- free-standing Hf0.5Zr0.5O2 slab (parent phase: monoclinic P21/c, orientation: (001), cation layers: 6), bare, with alternating planes of hafnium and zirconium: r²SCAN+rVV10 (remark: not checked against measurements) mean bond length of O bound to 2 cations (at the face with the lower vacuum level) 2.03 Å, mean Bader charge of O bound to 2 cations (at the face with the lower vacuum level) -1.27 e, mean bond length of O bound to 3 cations (at the face with the lower vacuum level) 2.05 Å, mean Bader charge of O bound to 3 cations (at the face with the lower vacuum level) -1.28 e, mean bond length of O bound to 4 cations (at the face with the lower vacuum level) 2.25 Å, mean Bader charge of O bound to 4 cations (at the face with the lower vacuum level) -1.37 e
- freestanding ZrO2 membrane with (001) faces and 6 cation layers, derived from the polar oIII polymorph (Pca2_1), polarization along c, 1 Cl⁻ adsorbed on the positive surface and 1 H⁺ on the negative surface per 27 Å² cell: r²SCAN+rVV10 (remark: not checked against measurements) mean bond length of O bound to 2 cations (at the polarization's negative face) 2.01 Å, mean Bader charge of O bound to 2 cations (at the polarization's negative face) -1.24 e, mean bond length of O bound to 3 cations (at the polarization's negative face) 2.18 Å, mean Bader charge of O bound to 3 cations (at the polarization's negative face) -1.35 e, mean bond length of OH bound to 2 cations (at the polarization's negative face) 2.19 Å, mean Bader charge of OH bound to 2 cations (at the polarization's negative face) -0.69 e
- freestanding HfO2 membrane with (111) faces and 5 cation layers, derived from the polar oIII polymorph (Pca2_1), polar axis along c, clean surfaces: r²SCAN+rVV10 (remark: not checked against measurements) mean bond length of O bound to 2 cations (at the polarization's negative face) 1.98 Å, mean Bader charge of O bound to 2 cations (at the polarization's negative face) -1.25 e, mean bond length of O bound to 3 cations (at the polarization's negative face) 2.13 Å, mean Bader charge of O bound to 3 cations (at the polarization's negative face) -1.33 e, mean bond length of O bound to 4 cations (at the polarization's negative face) 2.19 Å, mean Bader charge of O bound to 4 cations (at the polarization's negative face) -1.33 e